DFT results

Al₃Ga₅N₄P₄ (space group #160), neutral oxygen at an interstitial site, 48-atom simulation cell by PBEsol -> calculated HOMO-LUMO energy gap ΔEHL 0.000 eV
In2AlPSb2 (space group I-4m2), (100) surface, 8.8 Å film by LDA -> electron affinity 4.1 eV
Co₄NbTi₃ (space group #123) by PBEsol -> calculated VBM–CBM gap 0.0 eV
Ru2PtCuAl2 (space group P4/mmm), (110) surface, 6.4 Å film by vdW-DF-cx -> work function Φ 4.8 eV
(100) C₄HfNb₅ surface (space group #12), slab thickness = 13.2 Å by r2SCAN+SOC -> surface energy γ 2.3 J m-2
V3O7 (space group Pmmn), neutral V vacancy (7-fold site), 40-atom cell by HSE06+D3(BJ) (remark: doubtful) -> calculated maximum gap around the Fermi energy 1.186 eV
HgPbSe₄Sn₂ (space group #66) by PET-OMAD-S (machine-learned potential) -> compression modulus 57 GPa
MnFe2Ge (space group F-43m), (110) surface, 6.0 Å film by r²SCAN -> density of states N(E) averaged over approximately EF ± 0.2 eV 0.564 states/eV per atom, spin polarization near the Fermi level -41.68 %, largest atomic spin magnetic moment 3.945 Bohr magnetons
(110) AgPdZr surface (space group #107), slab thickness = 4.9 Å by PBEsol -> density of states N(E) averaged over approximately EF ± 0.2 eV 0.823 states/eV per atom
Pb₂Se₂SnTe (space group #156) by LDA -> calculated maximum gap around the Fermi energy 0.267 eV, calculated HOMO-LUMO energy gap ΔEHL 0.267 eV
Ru₅Sc₄V (space group #123), neutral ruthenium on the vanadium site, 40-atom simulation cell by HSE12 -> density of states N(E) averaged over approximately EF ± 0.4 eV 0.390 states/eV per atom
HfZrCSi (space group P4/mmm), (110) surface, 12.5 Å film by MS-B86bl -> density of states N(E) averaged over approximately EF ± 0.2 eV 0.221 states/eV per atom
Au₄Ba₂Ga₃Sb (space group #115), antimony-site tin, 1 in every 4 substituted by r2SCAN+SOC -> density of states N(E) averaged over approximately EF ± 0.4 eV 0.446 states/eV per atom
(110) radium fluoride surface (space group #225), slab thickness = 9.0 Å by r²SCAN -> surface energy γ 0.4 J m-2
Ge₂Ni₃Pd₃Si (space group #157), neutral nitrogen at an interstitial site, 27-atom simulation cell by r²SCAN -> density of states N(E) averaged over approximately EF ± 0.4 eV 0.315 states/eV per atom
Cd₂Mg₂S₃Te (space group #160), tellurium-site bismuth, 1 in every 4 substituted by r2SCAN+D3(BJ) (remark: doubtful: it includes the strain energy of another functional's geometry) -> energy of substitution 2.6 eV
(101̄0) Ga₃PtSn₂Y₃ surface (space group #189), slab thickness = 18.8 Å by r2SCAN+SOC -> work function Φ 3.3 eV
CsLiSeO4 (space group F-43m), (110) surface, 14.4 Å film by MACE-MPA-0 (machine-learned potential) -> surface energy γ 0.4 J m-2
Ca₂GeNb₂Sn (space group #63) by vdW-DF2 (remark: doubtful: it includes the strain energy of another functional's geometry) -> mixing energy relative to CaNbGe and CaNbSn in the I4/mmm structure 17.38 meV per atom
(112̄0) Cu₂Hf surface (space group #191), slab thickness = 6.3 Å by optB88-vdW -> density of states N(E) averaged over approximately EF ± 0.2 eV 1.044 states/eV per atom
CdHg₄S₈Zn₃ (space group #156), neutral vacant mercury site (site 3 of 4), pure-element reservoirs, 48-atom supercell by r2SCAN+D3(BJ) (remark: doubtful: it includes the strain energy of another functional's geometry) -> formation energy 2.6 eV
CsO3 (space group P21/c), (010) surface, 9.0 Å film by HSE06 (remark: doubtful: it includes the strain energy of another functional's geometry) -> surface energy γ 0.1 J m-2
(110) Ba₂LuO₆W surface (space group #225), slab thickness = 8.8 Å by PBEsol -> surface energy γ 1.3 J m-2
zinc-blende gallium antimonide, gallium-site rhodium, 1 in every 16 substituted by OFR2 (remark: doubtful: it includes the strain energy of another functional's geometry) -> energy of substitution 1.3 eV
LuO₄Y (space group #8) by r2SCAN+D3(BJ)-ATM -> calculated VBM–CBM gap 4.4 eV
La3Zn2CdGa9 (space group F222) by MACE-MPA-0 (machine-learned potential) -> volume 21 Å3/atom
GaSi₂Ta₅ (space group #140), neutral silicon on the gallium site, 32-atom simulation cell by optB88-vdW -> density of states N(E) averaged over approximately EF ± 0.4 eV 0.302 states/eV per atom
Sc2PBi (space group R3m), (11-20) surface, 5.6 Å film by PBEsol (remark: doubtful: this method may have relaxed the cell to another structure than the given one) -> density of states N(E) averaged over approximately EF ± 0.2 eV 0.835 states/eV per atom
(101̄0) PdSn surface (space group #194), slab thickness = 7.1 Å by HSE06 -> calculated VBM–CBM gap 0.0 eV; vs experimental value: bulk PdSn (B31, Pnma): band gap = 0 eV (a metal, no gap)
Ti3Co2RuSi3 (space group Amm2) by LDA (remark: doubtful: it includes the strain energy of another functional's geometry) -> mixing energy relative to TiCoSi and TiRuSi in the P6̄2m structure 6.561 meV per atom
CdCu₂GeTe₄ (space group #121), cadmium-site molybdenum, 1 in every 5 substituted by PET-OMat-S (machine-learned potential) -> energy of substitution 2.4 eV
(010) ordered Ga₀.₇₅Al₀.₂₅N surface (space group #8), slab thickness = 6.3 Å by PET-OMat-S (machine-learned potential) -> surface energy γ 1.8 J m-2